Simulation summary

## WMoS6 in P4/mmm
PET-OMAD-S (machine-learned potential) results
bulk modulus: 96 GPa

## tantalum (Ta) in #229
vdW-DF-cx results
bulk modulus: 211 GPa
lab value: bulk modulus = 200 GPa (bcc)

## simple cubic antimony, initial symmetry P21/m
PET-MAD-S 1.6 (machine-learned potential) results
bulk modulus: 53 GPa
lab value: Sb (R-3m): bulk modulus = 41.1 GPa (298 K)

## NaTl-type LiZn in #227
PBEsol results
bulk modulus: 49 GPa